Relaxed structures from a DFT study of these cases:
- the reaction In(dmae)2* + F* + Hdmae(g) → In(dmae)3* + HF(g) (dmae = 2-dimethylaminoethoxide) at a top In atom (originally bonded to 3 O and 3 F) on fluorinated bixbyite In2O3(111), with 3.4 F per nm²
- the reaction In(dmae)3* → In vacancy + In(dmae)3(g) (dmae = 2-dimethylaminoethoxide) at a top In atom (originally bonded to 3 O and 3 F) on fluorinated bixbyite In2O3(111), with 3.4 F per nm²
- the reaction In* + 3 F* → In vacancy + InF3(g) at a top In atom (originally bonded to 3 O and 3 F) on fluorinated bixbyite In2O3(111), with 3.4 F per nm²
- the reaction In* + 3 F* + 3 Hdmae(g) → In vacancy + In(dmae)3(g) + 3 HF(g) (dmae = 2-dimethylaminoethoxide) at a top In atom (originally bonded to 3 O and 3 F) on fluorinated bixbyite In2O3(111), with 3.4 F per nm²
- a top In atom (originally bonded to 3 O and 3 F) carrying 2 dmae (the surface has 2 F fewer; dmae = 2-dimethylaminoethoxide) on fluorinated bixbyite In2O3(111), with 3.4 F per nm²
- a top In atom (originally bonded to 3 O and 3 F) carrying 3 dmae (the surface has 3 F fewer; dmae = 2-dimethylaminoethoxide) on fluorinated bixbyite In2O3(111), with 3.4 F per nm²

They can include metastable forms and reference structures, such as a clean host or a free molecule. Learned potentials proposed many of the starting structures, and made any amorphous part.

A slab (C12F9H30In48N3O69), relaxed in r2SCAN+rVV10 with the first 43 atoms held:
171
Lattice="14.3236 0 0 -7.1618 12.4046 0 0 0 27.5" pbc="T T F"
F 4.151 0.143 6.001
F 12.12 3.526 6
F 5.206 8.733 6
F -0.077 6.39 6.285
F 1.662 9.144 6.285
F -1.592 9.274 6.285
O 3.451 6.006 6.653
O -3.689 6.41 6.653
O 0.23 12.391 6.653
O 8.844 3.03 6.839
O 5.36 3.228 6.839
O 7.274 6.145 6.839
O 10.521 0.148 6.889
O 2.026 3.216 6.889
O 8.93 9.039 6.889
In -1.907 5.341 7.19
In 3.485 8.084 7.189
In -1.586 11.382 7.19
In 3.672 1.929 7.34
In 7.034 1.99 7.258
In 10.812 2.217 7.339
In 9.079 5.097 7.258
In 5.366 5.315 7.258
In 6.993 8.256 7.339
In -0.003 8.269 7.433
In 1.715 5.209 7.535
In -3.512 8.311 7.535
In 1.789 11.287 7.535
In 0.351 2.24 7.654
In -5.401 10.977 7.653
In 5.042 11.591 7.654
O 1.878 0.639 7.798
O 12.827 1.309 7.797
O 6.772 10.455 7.797
O -0.246 4.362 8.107
O 3.502 10.012 8.106
O -3.265 10.432 8.107
O 5.278 0.785 8.201
O 11.001 4.179 8.202
O 5.2 7.438 8.201
O -1.668 7.31 8.318
O 1.661 7.307 8.317
O -0.001 10.191 8.318
O 7.285 2.243 9.339
O 5.45 4.925 9.324
O 8.707 5.224 9.328
O 10.547 1.843 9.531
O 7.466 8.226 9.542
O 3.475 2.331 9.568
O 1.952 4.863 9.714
O -3.904 8.288 9.716
O 1.961 11.651 9.699
O 0.296 2.034 9.83
O -5.562 11.134 9.841
O 5.263 11.642 9.828
In 12.546 1.346 10.133
In 2.038 0.861 10.162
In 5.396 1.28 10.215
In 10.485 4.036 10.197
In 5.627 7.079 10.178
In 6.89 10.193 10.191
In 0.007 4.161 10.338
In -3.591 10.317 10.331
In 3.574 10.326 10.303
In 8.745 1.203 10.448
In 7.154 4.139 10.355
In 3.813 4.207 10.507
In 1.777 6.922 10.462
In 8.912 6.995 10.497
In -2.04 7.394 10.474
In 0.276 10.491 10.47
O -0.28 6.25 10.8
O 1.894 9.032 10.772
O -1.608 9.573 10.78
O -1.922 3.385 10.909
O 5.201 9.037 10.946
O 3.826 6.4 11.019
O -3.288 12.359 10.956
O 6.853 0.05 11.136
O 10.813 5.921 11.086
O 5.544 3.069 11.387
O 8.87 3.328 11.374
O 7.002 6.029 11.394
O 12.644 0.929 12.266
O 1.609 0.973 12.301
O 9.098 0.852 12.446
O 7.172 10.493 12.353
O 0.303 3.972 12.53
O 9.021 7.484 12.529
O 3.593 10.662 12.472
O 3.293 4.168 12.642
O -3.894 10.165 12.574
O 1.657 6.939 12.696
O -1.867 7.607 12.685
O 0.391 10.203 12.833
In 2.124 9.071 12.98
In -1.742 9.642 12.973
In -1.693 3.039 13.051
In -0.311 6.12 13.075
In 3.709 6.191 13.123
In 5.405 9.472 13.112
In -3.681 12.297 13.105
In 14.273 -0.001 13.231
In 7.302 0.001 13.317
In 10.678 6.223 13.25
In 10.819 0.174 13.393
In 1.859 2.832 13.434
In 8.961 2.923 13.451
In 5.251 3.168 13.461
In 7.332 6.297 13.46
O -2.024 4.988 13.694
O 3.88 8.17 13.719
In 8.835 9.245 13.68
O -1.786 11.573 13.797
O 7.038 2.109 13.89
O 8.953 5.004 13.893
O 5.509 5.25 13.911
O 3.705 1.803 13.967
O 10.893 2.231 14.013
O 6.921 8.3 14.094
O -0.093 1.938 14.434
O -5.517 11.554 14.416
O 5.332 11.496 14.474
F -3.818 7.813 14.6
F 1.873 12.057 14.664
F 0.055 6.84 14.959
H 1.778 5.761 15.181
H -0.145 4.531 15.427
H 3.404 5.006 15.521
N 1.764 3.697 15.668
C -0.364 2.404 15.756
C 2.342 5.047 15.787
C -5.544 11.758 15.82
H -1.444 2.545 15.892
C 5.086 11.527 15.894
C 0.325 3.737 16.012
H 3.783 7.786 16.045
H 5.305 9.401 16.015
H -3.296 10.315 15.956
H 0.933 0.167 16.072
N -5.19 9.367 16.14
H 4.315 12.277 16.111
H 7.288 10.275 16.223
H -4.549 12.052 16.173
H 3.549 2.797 16.32
N 3.285 9.803 16.28
H 9.183 7.293 16.426
H 7.559 8.018 16.437
H 2.079 8.094 16.424
H 5.99 11.865 16.409
H -0.045 1.665 16.499
H 2.125 1.796 16.513
H -3.254 8.644 16.506
C 4.681 10.178 16.474
C -6.014 10.507 16.523
C 2.495 2.812 16.589
C 3.106 8.399 16.638
C -3.798 9.577 16.585
H 2.277 5.398 16.825
C 8.593 8.146 16.757
H 1.368 10.311 16.925
H 2.476 11.664 16.852
H 0.204 4.01 17.07
C 2.4 10.611 17.108
H 2.376 3.168 17.621
H -3.787 9.932 17.624
H 4.931 10.188 17.556
H -6 10.661 17.615
H 3.304 8.227 17.713
H 8.637 8.22 17.852
H 2.624 10.473 18.182

A slab (C12F9H30In48N3O69), relaxed in r2SCAN+rVV10 with the first 43 atoms held:
171
Lattice="14.3236 0 0 -7.1618 12.4046 0 0 0 27.5" pbc="T T F"
F 4.151 0.143 6.001
F 12.12 3.526 6
F 5.206 8.733 6
F -0.077 6.39 6.285
F 1.662 9.144 6.285
F -1.592 9.274 6.285
O 3.451 6.006 6.653
O -3.689 6.41 6.653
O 0.23 12.391 6.653
O 8.844 3.03 6.839
O 5.36 3.228 6.839
O 7.274 6.145 6.839
O 10.521 0.148 6.889
O 2.026 3.216 6.889
O 8.93 9.039 6.889
In -1.907 5.341 7.19
In 3.485 8.084 7.189
In -1.586 11.382 7.19
In 3.672 1.929 7.34
In 7.034 1.99 7.258
In 10.812 2.217 7.339
In 9.079 5.097 7.258
In 5.366 5.315 7.258
In 6.993 8.256 7.339
In -0.003 8.269 7.433
In 1.715 5.209 7.535
In -3.512 8.311 7.535
In 1.789 11.287 7.535
In 0.351 2.24 7.654
In -5.401 10.977 7.653
In 5.042 11.591 7.654
O 1.878 0.639 7.798
O 12.827 1.309 7.797
O 6.772 10.455 7.797
O -0.246 4.362 8.107
O 3.502 10.012 8.106
O -3.265 10.432 8.107
O 5.278 0.785 8.201
O 11.001 4.179 8.202
O 5.2 7.438 8.201
O -1.668 7.31 8.318
O 1.661 7.307 8.317
O -0.001 10.191 8.318
O 7.292 2.261 9.327
O 5.463 4.928 9.32
O 8.717 5.242 9.328
O 10.551 1.847 9.533
O 3.473 2.331 9.567
O 7.469 8.232 9.55
O 1.959 4.859 9.71
O -3.911 8.292 9.719
O 1.965 11.645 9.703
O 0.293 2.031 9.829
O -5.56 11.128 9.847
O 5.249 11.638 9.836
In 12.544 1.344 10.141
In 2.04 0.854 10.159
In 5.393 1.291 10.208
In 10.485 4.039 10.196
In 5.646 7.085 10.173
In 6.879 10.198 10.192
In 7.162 4.146 10.349
In 0.007 4.163 10.325
In 3.548 10.307 10.341
In 8.743 1.207 10.438
In 1.805 6.914 10.447
In -3.581 10.319 10.354
In 3.826 4.205 10.495
In 8.917 7 10.517
In -2.054 7.41 10.455
In 0.276 10.507 10.476
O -0.281 6.269 10.771
O 1.875 8.995 10.826
O -1.604 9.577 10.794
O -1.924 3.397 10.922
O 3.852 6.391 11.005
O 5.195 9.035 10.95
O -3.283 12.363 10.966
O 6.86 0.097 11.116
O 10.817 5.913 11.108
O 5.552 3.076 11.383
O 8.868 3.342 11.368
O 7.018 6.036 11.4
O 12.651 0.937 12.273
O 1.616 0.966 12.291
O 9.117 0.886 12.44
O 7.157 10.488 12.361
O 0.308 3.974 12.496
O 3.56 10.648 12.504
O 3.327 4.153 12.641
O 9.039 7.497 12.558
O -1.911 7.609 12.642
O -3.882 10.168 12.605
O 1.694 6.787 12.676
O 0.418 10.335 12.723
In -0.296 6.215 12.987
In -1.65 9.627 13.019
In -1.664 3.081 13.059
In 3.765 6.181 13.099
In 1.981 8.998 13.089
In 5.342 9.472 13.113
In -3.664 12.286 13.121
In 14.275 0.002 13.219
In 7.309 0.036 13.3
In 10.708 6.229 13.268
In 10.826 0.183 13.384
In 1.862 2.836 13.386
In 8.974 2.933 13.439
In 5.25 3.158 13.458
In 7.354 6.302 13.464
In 8.789 9.282 13.643
O 3.815 8.152 13.727
O -1.895 5.069 13.779
O -1.767 11.573 13.816
O 7.045 2.129 13.891
O 8.987 5.011 13.895
O 5.536 5.245 13.915
O 3.688 1.799 13.992
O 10.922 2.277 13.989
O 6.88 8.3 14.068
F 0.212 8.143 14.305
O -0.069 1.957 14.416
O -5.552 11.579 14.431
O 5.307 11.492 14.501
F -3.742 7.738 14.675
F 1.887 12.136 14.677
H 1.553 5.844 15.076
H 0.012 4.984 15.336
N 1.752 3.812 15.616
H 3.661 4.729 15.597
C 1.04 5.096 15.686
C -0.27 2.367 15.763
H -0.995 3.192 15.795
C -5.658 11.749 15.835
H -3.375 10.375 15.922
C 5.007 11.476 15.91
H 3.622 7.739 16.018
H 5.178 9.338 15.974
H 0.768 0.115 16.075
H 3.637 3.031 16.108
N -5.233 9.356 16.091
H 7.214 10.203 16.143
H 4.242 12.231 16.127
C 3.106 3.981 16.168
N 3.162 9.766 16.241
H -4.697 12.082 16.244
H -0.708 1.561 16.361
C 1.041 2.788 16.404
H 9.205 7.283 16.37
H 7.558 7.96 16.381
H 1.925 8.091 16.401
C 4.564 10.117 16.444
H 1.714 1.931 16.472
H -3.277 8.707 16.475
C -3.854 9.62 16.549
C 8.219 10.46 16.482
H 5.899 11.772 16.47
C 2.96 8.369 16.61
H 1.011 5.466 16.719
C 8.588 8.114 16.702
H 2.378 11.639 16.807
H 1.249 10.304 16.871
C 2.284 10.589 17.064
H 3.056 4.317 17.212
H 0.854 3.159 17.423
H 4.806 10.096 17.529
H -3.869 9.978 17.588
H 8.197 10.576 17.578
H 3.159 8.201 17.686
H 8.625 8.19 17.797
H 2.498 10.446 18.14

A slab (C12F9H30In48N3O69), relaxed in r2SCAN+rVV10 with the first 43 atoms held:
171
Lattice="14.3236 0 0 -7.1618 12.4046 0 0 0 27.5" pbc="T T F"
F 4.151 0.143 6.001
F 12.12 3.526 6
F 5.206 8.733 6
F -0.077 6.39 6.285
F 1.662 9.144 6.285
F -1.592 9.274 6.285
O 3.451 6.006 6.653
O -3.689 6.41 6.653
O 0.23 12.391 6.653
O 8.844 3.03 6.839
O 5.36 3.228 6.839
O 7.274 6.145 6.839
O 10.521 0.148 6.889
O 2.026 3.216 6.889
O 8.93 9.039 6.889
In -1.907 5.341 7.19
In 3.485 8.084 7.189
In -1.586 11.382 7.19
In 3.672 1.929 7.34
In 7.034 1.99 7.258
In 10.812 2.217 7.339
In 9.079 5.097 7.258
In 5.366 5.315 7.258
In 6.993 8.256 7.339
In -0.003 8.269 7.433
In 1.715 5.209 7.535
In -3.512 8.311 7.535
In 1.789 11.287 7.535
In 0.351 2.24 7.654
In -5.401 10.977 7.653
In 5.042 11.591 7.654
O 1.878 0.639 7.798
O 12.827 1.309 7.797
O 6.772 10.455 7.797
O -0.246 4.362 8.107
O 3.502 10.012 8.106
O -3.265 10.432 8.107
O 5.278 0.785 8.201
O 11.001 4.179 8.202
O 5.2 7.438 8.201
O -1.668 7.31 8.318
O 1.661 7.307 8.317
O -0.001 10.191 8.318
O 7.304 2.25 9.329
O 5.46 4.919 9.314
O 8.712 5.217 9.321
O 10.558 1.852 9.542
O 7.456 8.238 9.549
O 3.471 2.332 9.556
O 1.941 4.852 9.711
O -3.916 8.29 9.698
O 1.987 11.639 9.721
O 0.296 2.036 9.836
O -5.569 11.128 9.849
O 5.249 11.638 9.846
In 2.038 0.854 10.152
In 5.409 1.291 10.204
In 12.549 1.349 10.154
In 10.492 4.045 10.203
In 5.629 7.103 10.185
In 6.864 10.195 10.224
In 7.155 4.137 10.348
In -0.001 4.167 10.337
In -3.567 10.325 10.315
In 1.785 6.905 10.431
In 3.575 10.308 10.385
In 8.759 1.205 10.454
In 3.822 4.198 10.478
In 8.911 6.98 10.46
In -2.081 7.403 10.458
In 0.288 10.508 10.467
O -0.318 6.278 10.785
O 1.886 8.996 10.815
O -1.586 9.554 10.776
O -1.921 3.41 10.93
O -3.272 12.374 10.93
O 3.835 6.38 10.983
O 5.195 9.032 11.023
O 6.88 0.095 11.121
O 10.816 5.916 11.12
O 5.554 3.066 11.383
O 8.869 3.341 11.375
O 6.995 6.02 11.387
O 1.64 0.96 12.307
O 12.679 0.977 12.279
O 7.145 10.504 12.377
O 9.141 0.886 12.465
O 0.295 3.984 12.534
O 9.027 7.489 12.461
O -3.856 10.183 12.503
O 3.321 4.127 12.616
O 1.655 6.749 12.621
O 3.593 10.65 12.593
O -1.987 7.648 12.71
O 0.414 10.32 12.726
In -0.34 6.23 12.997
In 1.94 8.939 13.032
In -1.67 9.671 12.982
In -1.666 3.116 13.073
In 3.736 6.146 13.072
In -3.655 12.293 13.075
In 14.307 0.016 13.25
In 7.345 0.037 13.31
In -3.664 6.344 13.31
In 5.303 9.461 13.309
In 10.863 0.217 13.41
In 1.873 2.839 13.418
In 8.989 2.965 13.447
In 7.347 6.298 13.443
In 8.751 9.314 13.439
In 5.261 3.149 13.457
O 3.727 8.093 13.72
O -1.951 5.122 13.786
O -1.753 11.611 13.771
O 7.07 2.138 13.895
O 8.997 5.052 13.899
O 5.524 5.238 13.906
O 3.704 1.793 13.993
O 10.932 2.31 14.007
O 6.942 8.291 14.023
F 0.229 8.068 14.294
O 0.011 1.958 14.445
O -5.493 11.407 14.432
O 5.445 11.695 14.497
F -4.189 8.071 14.689
F 1.933 12.077 14.712
H 1.632 5.86 14.942
H -0.216 4.445 15.43
H 3.259 5.349 15.501
H -3.286 10.645 15.504
N 1.789 3.863 15.652
C 2.182 5.277 15.684
H 2.374 0.34 15.822
C -0.161 2.337 15.804
H 3.073 10.502 15.785
C -5.141 11.708 15.785
H 4.673 7.275 15.949
C 5.444 11.734 15.923
C 0.367 3.741 16.034
H 2.862 8.76 15.985
N 4.859 9.356 15.953
H -1.227 2.328 16.065
H 6.767 10.076 16.241
H 13.358 0.032 16.287
H 3.686 3.218 16.289
H 6.299 7.874 16.274
C 3.458 9.618 16.294
C -4.041 10.79 16.299
H 4.471 12.096 16.276
H -6.014 11.629 16.442
H 4.371 0.653 16.462
H 0.351 1.628 16.466
C 5.243 8.043 16.469
H -4.457 9.803 16.514
C 5.744 10.371 16.5
H 2.389 2.091 16.647
C 2.648 3.144 16.609
H 1.989 5.718 16.671
H -1.529 11.853 16.707
H 0.236 4.02 17.09
C -2.411 12.323 17.173
H 3.334 9.757 17.38
N -3.439 11.342 17.504
H 2.54 3.578 17.611
H 5.046 7.976 17.551
H 5.676 10.426 17.602
H -2.061 9.747 17.838
H 5.068 0.437 18.08
C -2.875 10.297 18.342
H -3.651 9.584 18.619
H -2.47 10.742 19.253
